α-alumina, Y substituting for Al adjacent to Zn substituting for Al, charge 0, spin 1/2, about C1 symmetry, nucleus: O with 2 Al at 1.83 to 1.90 Å, 1 Zn at 2.05 Å and 1 Y at 2.10 Å, 2.3 Å from the atom with the most spin; HSE06; l = 1 component of the spin population in the atom's PAW sphere: 0.155 electrons
hafnon (hafnium silicate), Cu substituting for Hf; r2SCAN (remark: this charge state isn't settled); Q_Bader(Cu), q = 0: 1.54 e
aluminum nitride, Ca substituting for Al adjacent to H in an interstitial position, net spin 1 μB at charge +1 and 0 μB at charge 0; HSE06 (remark: the carrier changes its orbital on the way; from an extrapolated curve; such barriers missed their lab check, and real ones can be far lower); Eb,p (classical, CC diagram, q = 0 before capture): 0.02 eV
gaseous CuMe2, name: dimethylcopper; G0W0@ωB97X-D3(BJ)//ωB97X-D3(BJ) (remark: not checked against measurements); binding energy of occupied level 7 counted down from the HOMO, degenerate levels counted once: 11.1 eV; binding energy of occupied level 8 counted down from the HOMO, degenerate levels counted once: 11.3 eV; binding energy of occupied level 9 counted down from the HOMO, degenerate levels counted once: 12.1 eV; binding energy of occupied level 10 counted down from the HOMO, degenerate levels counted once: 12.1 eV; binding energy of occupied level 11 counted down from the HOMO, degenerate levels counted once: 13.7 eV; binding energy of occupied level 12 counted down from the HOMO, degenerate levels counted once: 13.7 eV
α-cristobalite SiO2(101) with 4.9 single silanols per nm², etch step (*O)ZrF3 + HCl(g) → *OH + ZrClF3(g) (HCl breaking the last Zr-O back bond; once the site has reacted with 2 HF; Zr in place of the reacting Si atom; the site also has a dative bond to *OH), 1.63 nm² cell; transition-state theory on rev-vdW-DF2//r2SCAN+rVV10 (remark: r2SCAN+rVV10 missed its lab check on barriers; the products lie above the transition state); common logarithm of the rate in s⁻¹ per empty site for crossing the barrier from the gas at 1 Torr and 25 °C: -2.7; common logarithm of the rate in s⁻¹ per empty site for crossing the barrier from the gas at 1 Torr and 250 °C: -0.7; common logarithm of the rate in s⁻¹ per empty site for crossing the barrier from the gas at 1 Torr and 600 °C: 0.5; base-10 logarithm of the first-order rate constant in s⁻¹ for reaction of the adsorbed reactant at 25 °C: 3.2; base-10 logarithm of the first-order rate constant in s⁻¹ for reaction of the adsorbed reactant at 250 °C: 7.0; base-10 logarithm of the first-order rate constant in s⁻¹ for reaction of the adsorbed reactant at 600 °C: 9.1
zinc blende AlN co-doped with 12.5% Sr and 12.5% Hf on the cation sites, stress-free, one quasi-random Al36Sr6Hf6N48 cell; LDA (remark: not checked against measurements); lattice parameter a: 4.542 angstrom
amorphous Ga-Zn-O with Ga:Zn = 2:1, O atom (of a hydroxyl; neighbours Ga at 1.88 Å (which has 5 O), Zn at 1.90 Å (4 O); H at 0.989 Å; 0.99 Å from the defect) at interstitial H (charge +1; as a hydroxyl; nearest metals Ga at 2.4 Å, Zn at 2.5 Å, Zn at 2.6 Å, Ga at 2.7 Å and Ga at 3.0 Å); LAK ΔSCF on r2SCAN geometries (remark: a learned potential made the glass; includes a lasting rearrangement of the glass; without the cell's charged background, about 0.2 eV higher per unit of positive charge); O 1s core-level shift (CLS) from the mean O binding energy in the pristine film: 0.49 eV
t-HfO₂ (P42/nmc) co-doped on the anion sublattice with 1.56% N and 1.56% F, stress-free, Hf32O62NF cell; LDA (remark: the same calculation in r2SCAN+rVV10 missed its lab check); E − E_Pca2_1: 72.6 meV per formula unit